[r2SCAN+U] Cr8 O48 Sc1 Te8 Y7 (P-1, no. 2), (0001) surface plane: ionization potential = 6.18 eV
[r2SCAN] Br2 Cs1 I1 Pb1 (Pnma, no. 62): volume = 41.4 Å³/atom
[r2SCAN] niobium carbide Nb₂C (P-3m1, no. 164), dilute Ge dopant: heat of solution of Ge on C's site = 2.29 eV, heat of solution of Ge on C's site at saturation = 3.82 eV, change of volume by one atom of Ge on C's site = 12.0 Å³, binding energy of Ge on C's site with a vacancy = 0.30 eV
[r2SCAN] strontium lead niobium oxide Sr₂₃PbNb₄O₃₂ (Cm, no. 8): density = 4.94 g/cm³, energy above competing phases = 96 meV/atom, cohesive energy = 5.59 eV/atom
[PBEsol] Ni-Cu compound Ni₇Cu₃ (C2/m, no. 12): shear modulus = 89 GPa, Young's modulus = 233 GPa
[r2SCAN] Ca-Sn compound Ca₅Sn₂ (Cccm, no. 66): density = 3.19 g/cm³, energy above competing phases = 50 meV/atom, cohesive energy = 3.03 eV/atom, states at Fermi level = 0.17 per eV per atom
[r2SCAN+rVV10] radium thulium indium selenide Ra₂TmInSe₅ (Cmc2₁, no. 36): volume = 30.9 Å³/atom
[r2SCAN+rVV10] CuC₆O₄N₆H₄ (P2₁/c, no. 14): shear modulus = 12 GPa, Young's modulus = 31 GPa